## Be3TaN3 (P-6m2), (10-13) surface
r²SCAN results
remark: may be polar
surface energy: 2.42 J/m²

## triclinic Ru11TcO47Br (P1)
HSE results
calculated band gap: 2.80 eV

## triclinic NiMo2O7(010) surface (P-1)
r²SCAN+U+rVV10 results
semilocal ionisation energy: 9.07 eV
semilocal electron affinity: 6.55 eV

## orthorhombic CuAsTe(100) surface (Pnma)
r²SCAN results
surface energy: 0.35 J/m²

## La2Y2O4TeF2 (I4/mmm)
r²SCAN results
bulk modulus: 97 GPa

## trigonal Mg10Hg2B18O39 (P3m1)
r²SCAN results
net magnetic moment: 0.00 μB per atom

## trigonal Sr3Bi8ZnO24 (P-31m)
r²SCAN+rVV10 results
net magnetic moment: 0.00 μB per atom

## triclinic Y5Ge4Se14 (P1)
r²SCAN+rVV10 results
density: 5.47 g/cm³
energy above competing phases: 40 meV/atom
cohesive energy: 4.58 eV/atom